DFT results

crystal	system	theory	remark	energy of mixing from Cd2I3Cl and Cd2Br3Cl as such sheets [meV/atom]
Cd2I2BrCl	free-standing 2D crystal	DFT (r2SCAN)	doubtful: the cell and its end members may not have kept one structure	0.380